Compound; System; Theory; Remark; Result
surface reaction HCl_ads + O_ads → OH_ads + Cl_ads on Mo(110); -; harmonic transition-state theory on rev-vdW-DF2; "this method missed its lab check on barriers; no saddle, as the path falls straight to the products"; "log10 k_fwd (s⁻¹ per site, unit coverages) at 200 °C 13.0; log10 k_fwd (s⁻¹ per site, unit coverages) at 300 °C 12.9; log10 k_fwd (s⁻¹ per site, unit coverages) at 400 °C 12.9; log10 of the site-normalized backward rate constant in s⁻¹ at unit coverages, 300 °C 3.4"
reaction Al(Me-amd)(CH3)2* → Al(CH3)2* + Me-amd* on Ru(10-11); Me-amd: N,N'-dimethylacetamidinate; harmonic transition-state theory on optB88-vdW//rev-vdW-DF2; the same calculation in rev-vdW-DF2 missed its lab check on barriers; "log10 k_fwd (s⁻¹) at 200 °C 9.0; log10 k_fwd (s⁻¹) at 300 °C 9.7; log10 k_fwd (s⁻¹) at 400 °C 10.3; log10 of the site-normalized backward rate constant in s⁻¹ at unit coverages, 300 °C 5.7; log10 of the reaction probability per gas-surface collision at 300 °C 0.0"
H₂O* + O* → 2 OH* on the Ir(111) surface; -; harmonic transition-state theory on rev-vdW-DF2; this method missed its lab check on barriers; "log10 k_fwd (s⁻¹ per site, unit coverages) at 200 °C 6.8; log10 k_fwd (s⁻¹ per site, unit coverages) at 300 °C 7.7; log10 k_fwd (s⁻¹ per site, unit coverages) at 400 °C 8.4"
O-transfer step from adsorbed HCO to the Rh(111) surface, HCO* → CH* + O*; -; harmonic transition-state theory on r²SCAN+rVV10//rev-vdW-DF2; "the same calculation in rev-vdW-DF2 missed its lab check on barriers; the slab's lower magnetic state isn't used"; "log10 k_fwd (s⁻¹) at 200 °C -0.9; log10 k_fwd (s⁻¹) at 300 °C 1.5; log10 k_fwd (s⁻¹) at 400 °C 3.2; log10 of the site-normalized backward rate constant in s⁻¹ at unit coverages, 300 °C -2.9"